Calculated properties

## MgPb<sub>7</sub>SSe<sub>7</sub> in P3m1, no. 156
optB88-vdW results
remark: doubtful: the cells may differ in a second way, such as a distortion that only some of them made, so their differences needn't come from the stated change
theoretical direct band gap: 1.255 eV